{"formula": "monoclinic ordered Al₁.₅Ga₀.₅PBi", "sg": "C2", "xc": "mBEEF", "calculated band gap [eV]": 1.15}
{"formula": "rhombohedral Rb₃LuBr₆", "sg": "R-3", "xc": "DFT-r2SCAN", "energy of formation [eV per atom]": -2.17}